{"formula": "ZnNaKTe2", "sg": "C2/c", "xc": "r2SCAN+rVV10", "hole effective mass along the b axis [mₑ]": 0.66, "effective mass of holes in the [10−1] direction [mₑ]": 1.2, "effective mass of holes at an angle of 19° to [101] [mₑ]": 1.9}
{"formula": "Mg3Au2In", "sg": "P4/mmm", "xc": "r²SCAN", "imaginary part of the interband dielectric function at 3 eV": 4.9, "imaginary part of the interband dielectric function at 5 eV": 2.4}
{"formula": "AuPdSrGe2", "sg": "I-4m2", "xc": "r²SCAN", "density of electronic states at εF [per eV per atom]": 0.44}
{"formula": "Pd2MgY", "sg": "P4/mmm", "xc": "r²SCAN", "hyperbolic window width [eV]": 0.00, "⟨ε2^inter⟩ (800–2500 nm)": 28}
{"formula": "CdMgSe2", "sg": "R3m", "xc": "r2SCAN+rVV10", "energy separation between the two highest valence bands [eV]": 0.00}
{"formula": "rubidium metatitanate", "sg": "Cmce", "xc": "r2SCAN + SOC", "spin-splitting energy ΔE (VB) [meV]": 0.00, "VB spin-splitting coefficient α [eV Å]": 0.00, "spin-orbit-induced spin splitting in the conduction band [meV]": 0.00, "coefficient α of the linear-in-k spin splitting in the conduction band [eV Å]": 0.00}
{"formula": "CuSnAs", "sg": "P3m1", "case": "119Sn Mössbauer spectrum", "xc": "r²SCAN", "Sn IS vs. CaSnO3 or SnO2 [mm/s]": 3.17, "tin quadrupole splitting Δ [mm/s]": -0.27, "principal component of the electric field gradient at the tin site [×10²¹ V/m²]": 3.25, "Sn quadrupolar asymmetry parameter ηQ": 0.00}
{"formula": "Y3NS2", "sg": "P-3m1", "xc": "r²SCAN", "remark": "metallic, and in good metals electrons carry most of the heat", "Pugh ratio (K/G)": 1.61, "speed of longitudinal sound waves [km/s]": 6.44, "speed of sound (transverse waves) [km/s]": 3.76, "vm [km/s]": 4.17, "Debye temperature TD [K]": 467, "theoretical minimum κL [W m-1 K-1]": 1.1}